## Cs2AcLaSe3S (#6)
DFT (r2SCAN) results
E_f: -2.12 eV per atom

## V2BC (Amm2)
N12 results
E_f: -0.68 eV per atom

## SrMgZnAl2 (#119)
MACE-MPA-0 (machine-learned potential) results
E_f: -0.16 eV per atom

## Pd3Al2 (I4/mmm)
vdW-DF-C09 results
remark: doubtful: it includes the strain energy of another functional's geometry
E_f: -0.81 eV per atom